Relaxed structures from a DFT study of Y on Al's site next to interstitial H in AlN (P63mc)

They can include metastable forms, forms that only their symmetry keeps from distorting, and reference structures, such as a clean host or a free molecule. Many lattices were held, and may come from another functional. Learned potentials proposed many of the starting structures, and made any amorphous part.

A supercell with the defect (35 Al, 1 H, 36 N and 1 Y atoms, charge +1), relaxed in r2SCAN:
73
Lattice="-7.7678 -2.6908 -4.9789 7.7678 2.6908 -4.9789 4.6607 -8.0725 4.9789" pbc="T T T"
N -1.547 -0.897 -8.071
N 1.535 -0.946 -8.063
Al -0.016 -1.802 -7.468
N -1.558 -4.495 -5.574
N 1.545 -4.494 -5.559
N 4.635 -4.496 -5.584
N -3.077 -1.8 -5.584
N 0.002 -1.802 -5.573
N 3.111 -1.796 -5.577
N 4.661 0.902 -5.576
Al 4.674 -6.273 -4.972
Al -3.102 -3.587 -4.984
Al -0.018 -3.588 -4.979
Al 3.106 -3.579 -4.972
Al -1.543 -0.9 -4.986
Al 1.556 -0.906 -4.987
Al 4.655 -0.889 -4.981
Al 6.214 1.781 -4.98
Al 1.569 -6.269 -4.89
N 6.02 -3.48 -3.155
N 4.682 -6.272 -3.08
N -4.63 -6.245 -3.093
N -3.082 -3.62 -3.093
N -0.012 -3.586 -3.092
N 3.069 -3.573 -3.086
N -1.559 -0.897 -3.077
N 1.541 -0.897 -3.092
N 4.629 -0.856 -3.091
N 7.748 -0.916 -3.077
N -1.544 -6.274 -3.032
N 1.574 -6.269 -2.995
Y 7.859 -4.434 -2.599
Al -3.087 -7.163 -2.481
Al -0.003 -7.183 -2.481
Al 3.147 -7.189 -2.502
Al 6.21 -7.237 -2.498
Al -4.642 -4.463 -2.496
Al -1.546 -4.482 -2.486
Al 4.604 -4.471 -2.491
Al 1.538 -4.447 -2.497
Al -3.089 -1.86 -2.492
Al 0.006 -1.807 -2.494
Al 3.097 -1.778 -2.502
Al 6.148 -1.753 -2.491
Al 4.674 0.907 -2.487
Al 9.341 -1.635 -2.443
N -1.576 -9.883 -0.61
N 3.153 -7.189 -0.619
N 6.242 -7.184 -0.598
N -1.556 -4.46 -0.603
N 4.661 -4.481 -0.585
N 10.868 -4.481 -0.574
N 1.557 -4.442 -0.613
N -0.005 -1.796 -0.599
N 3.109 -1.771 -0.604
N -0.003 -7.178 -0.506
N 7.78 -4.48 -0.402
Al 1.599 -6.255 -0.209
Al 0.001 -9.044 -0.044
Al 4.705 -6.284 -0.028
Al 7.78 -6.294 0.048
Al -1.617 -6.243 -0.039
Al -0.007 -3.583 -0.007
Al 6.205 -3.58 0.05
Al 3.116 -3.548 -0.024
Al 1.545 -0.906 -0.003
H 2.768 -5.577 1.422
N 1.927 -6.067 1.732
N 0.008 -9.195 1.818
N 4.715 -6.269 1.884
N 7.781 -6.281 1.945
Al 3.262 -7.234 2.54
Al 6.24 -7.189 2.486

A supercell with the defect (35 Al, 1 H, 36 N and 1 Y atoms, charge +1), relaxed in HSE06:
73
Lattice="-7.7678 -2.6908 -4.9789 7.7678 2.6908 -4.9789 4.6607 -8.0725 4.9789" pbc="T T T"
N -1.547 -0.897 -8.071
N 1.536 -0.946 -8.063
Al -0.016 -1.801 -7.469
N -1.558 -4.495 -5.574
N 1.545 -4.493 -5.558
N 4.635 -4.496 -5.584
N -3.077 -1.8 -5.584
N 0.002 -1.802 -5.573
N 3.11 -1.796 -5.577
N 4.661 0.901 -5.576
Al 4.674 -6.273 -4.971
Al -3.102 -3.587 -4.984
Al -0.019 -3.588 -4.979
Al 3.107 -3.578 -4.972
Al -1.543 -0.9 -4.986
Al 1.556 -0.906 -4.987
Al 4.655 -0.889 -4.982
Al 6.214 1.781 -4.98
Al 1.568 -6.27 -4.891
N 6.025 -3.481 -3.152
N 4.683 -6.272 -3.079
N -4.631 -6.246 -3.092
N -3.082 -3.621 -3.092
N -0.012 -3.587 -3.092
N 3.07 -3.573 -3.085
N -1.559 -0.897 -3.077
N 1.541 -0.897 -3.092
N 4.629 -0.855 -3.091
N 7.748 -0.916 -3.076
N -1.544 -6.275 -3.033
N 1.573 -6.269 -2.994
Y 7.861 -4.433 -2.604
Al -3.087 -7.164 -2.482
Al -0.003 -7.183 -2.481
Al 3.148 -7.19 -2.503
Al 6.211 -7.236 -2.498
Al -4.643 -4.464 -2.496
Al -1.546 -4.483 -2.486
Al 4.605 -4.47 -2.491
Al 1.538 -4.447 -2.498
Al -3.089 -1.86 -2.493
Al 0.006 -1.807 -2.495
Al 3.097 -1.777 -2.502
Al 6.147 -1.753 -2.492
Al 4.673 0.908 -2.488
Al 9.34 -1.634 -2.441
N -1.575 -9.883 -0.61
N 3.153 -7.189 -0.619
N 6.241 -7.184 -0.597
N -1.556 -4.461 -0.603
N 4.661 -4.481 -0.584
N 10.869 -4.482 -0.573
N 1.556 -4.443 -0.613
N -0.005 -1.796 -0.598
N 3.108 -1.771 -0.604
N -0.003 -7.178 -0.504
N 7.781 -4.479 -0.411
Al 1.598 -6.256 -0.211
Al 0.001 -9.045 -0.043
Al 4.704 -6.284 -0.028
Al 7.78 -6.293 0.045
Al -1.617 -6.243 -0.038
Al -0.008 -3.583 -0.006
Al 6.206 -3.58 0.047
Al 3.116 -3.548 -0.024
Al 1.545 -0.906 -0.003
H 2.767 -5.577 1.422
N 1.926 -6.068 1.735
N 0.008 -9.19 1.821
N 4.714 -6.269 1.884
N 7.781 -6.28 1.944
Al 3.264 -7.235 2.542
Al 6.24 -7.189 2.485

A supercell with the defect (35 Al, 1 H, 36 N and 1 Y atoms, charge +1), relaxed in PBEsol:
73
Lattice="-7.7678 -2.6908 -4.9789 7.7678 2.6908 -4.9789 4.6607 -8.0725 4.9789" pbc="T T T"
N -1.548 -0.898 -8.071
N 1.535 -0.945 -8.062
Al -0.017 -1.802 -7.468
N -1.559 -4.495 -5.574
N 1.545 -4.495 -5.555
N 4.635 -4.497 -5.583
N -3.078 -1.799 -5.583
N 0.002 -1.803 -5.572
N 3.11 -1.797 -5.577
N 4.66 0.9 -5.575
Al 4.673 -6.273 -4.971
Al -3.103 -3.586 -4.984
Al -0.02 -3.589 -4.979
Al 3.107 -3.58 -4.972
Al -1.543 -0.9 -4.985
Al 1.556 -0.907 -4.988
Al 4.655 -0.89 -4.982
Al 6.213 1.78 -4.98
Al 1.568 -6.27 -4.89
N 4.682 -6.273 -3.078
N -4.631 -6.247 -3.093
N -3.083 -3.62 -3.092
N -0.013 -3.587 -3.092
N 3.072 -3.574 -3.084
N 6.031 -3.487 -3.15
N -1.559 -0.899 -3.077
N 1.54 -0.898 -3.092
N 4.628 -0.857 -3.091
N 7.745 -0.916 -3.076
N -1.543 -6.275 -3.034
N 1.572 -6.27 -2.992
Y 7.87 -4.427 -2.604
Al -3.087 -7.164 -2.482
Al -0.004 -7.184 -2.479
Al 3.147 -7.191 -2.504
Al 6.21 -7.234 -2.497
Al -4.644 -4.463 -2.496
Al -1.547 -4.483 -2.486
Al 4.607 -4.474 -2.489
Al 1.537 -4.446 -2.498
Al -3.089 -1.857 -2.491
Al 0.005 -1.807 -2.494
Al 3.097 -1.778 -2.502
Al 6.149 -1.755 -2.49
Al 4.673 0.907 -2.488
Al 9.337 -1.637 -2.44
N -1.577 -9.883 -0.61
N 3.154 -7.191 -0.618
N 6.241 -7.185 -0.597
N -1.556 -4.462 -0.602
N 4.66 -4.482 -0.583
N 10.867 -4.482 -0.57
N 1.556 -4.441 -0.613
N -0.005 -1.796 -0.598
N 3.108 -1.77 -0.604
N -0.005 -7.179 -0.506
N 7.78 -4.48 -0.416
Al 1.598 -6.256 -0.213
Al 0 -9.041 -0.045
Al 4.703 -6.285 -0.028
Al 7.779 -6.294 0.042
Al -1.614 -6.246 -0.039
Al -0.008 -3.583 -0.005
Al 6.205 -3.581 0.044
Al 3.115 -3.548 -0.025
Al 1.545 -0.905 -0.003
H 2.788 -5.564 1.419
N 1.93 -6.065 1.729
N 0.007 -9.182 1.822
N 4.713 -6.268 1.884
N 7.78 -6.28 1.943
Al 3.259 -7.235 2.543
Al 6.239 -7.189 2.484

A supercell with the defect (35 Al, 1 H, 36 N and 1 Y atoms, charge +1), relaxed in RPBE:
73
Lattice="-7.7678 -2.6908 -4.9789 7.7678 2.6908 -4.9789 4.6607 -8.0725 4.9789" pbc="T T T"
N -1.547 -0.898 -8.071
N 1.535 -0.946 -8.062
Al -0.017 -1.803 -7.468
N -1.559 -4.496 -5.574
N 1.545 -4.496 -5.556
N 4.633 -4.498 -5.584
N -3.076 -1.799 -5.583
N 0.002 -1.803 -5.572
N 3.11 -1.797 -5.577
N 4.66 0.901 -5.576
Al 4.673 -6.273 -4.971
Al -3.102 -3.586 -4.985
Al -0.019 -3.589 -4.98
Al 3.106 -3.579 -4.973
Al -1.542 -0.9 -4.985
Al 1.556 -0.906 -4.988
Al 4.655 -0.89 -4.982
Al 6.213 1.78 -4.981
Al 1.568 -6.27 -4.887
N 6.028 -3.485 -3.151
N 4.683 -6.272 -3.078
N -4.629 -6.243 -3.092
N -3.082 -3.619 -3.093
N -0.014 -3.586 -3.093
N 3.071 -3.573 -3.085
N -1.56 -0.897 -3.076
N 1.54 -0.898 -3.092
N 4.628 -0.856 -3.091
N 7.745 -0.918 -3.076
N -1.544 -6.274 -3.032
N 1.573 -6.269 -2.989
Y 7.868 -4.428 -2.598
Al -3.088 -7.164 -2.483
Al -0.004 -7.184 -2.48
Al 3.149 -7.191 -2.504
Al 6.209 -7.235 -2.498
Al -4.643 -4.461 -2.496
Al -1.546 -4.483 -2.486
Al 4.606 -4.473 -2.49
Al 1.537 -4.445 -2.498
Al -3.089 -1.858 -2.492
Al 0.005 -1.807 -2.495
Al 3.097 -1.778 -2.503
Al 6.147 -1.755 -2.491
Al 4.675 0.908 -2.488
Al 9.34 -1.634 -2.441
N -1.577 -9.883 -0.609
N 3.155 -7.191 -0.618
N 6.242 -7.184 -0.598
N -1.556 -4.461 -0.602
N 4.66 -4.481 -0.583
N 10.866 -4.481 -0.571
N 1.555 -4.44 -0.612
N -0.005 -1.796 -0.598
N 3.108 -1.769 -0.605
N -0.006 -7.18 -0.507
N 7.78 -4.48 -0.407
Al 1.597 -6.257 -0.218
Al 0 -9.042 -0.046
Al 4.704 -6.284 -0.028
Al 7.779 -6.295 0.046
Al -1.615 -6.245 -0.041
Al -0.008 -3.583 -0.005
Al 6.204 -3.58 0.047
Al 3.116 -3.547 -0.025
Al 1.545 -0.906 -0.003
H 2.778 -5.57 1.411
N 1.931 -6.065 1.729
N 0.007 -9.185 1.821
N 4.718 -6.269 1.884
N 7.781 -6.281 1.945
Al 3.263 -7.234 2.543
Al 6.24 -7.191 2.485
